Formula & Space group & Theory & Bulk modulus B0 [GPa] \\
\hline
HfZr7C4As & R3m & PBEsol & 131 \\
GaAl4PAs4 & Imm2 & PET-OMAD-S (machine-learned potential) & 69 \\